DFT results

According to hybrid DFT (HSE06), S on N's site with added H near the interface of SiO2 on the polar faces of GaN (3.9 Å into the GaN from interface 1, the Ga face, (0001), of GaN against SiO2) (remark: one site in one model; not checked against measurements) has a H binding energy, E_F at the valence band top of GaN, reference interstitial H 4.8 Å into GaN, positive when bound of -0.06 eV, a binding energy (bound if positive) versus interstitial H at a depth of 4.8 Å in GaN, Fermi energy at mid-gap of GaN of -0.06 eV and a H trapping energy relative to the H interstitial 4.8 Å into GaN (positive = bound), E_F = E_C of GaN of 0.34 eV.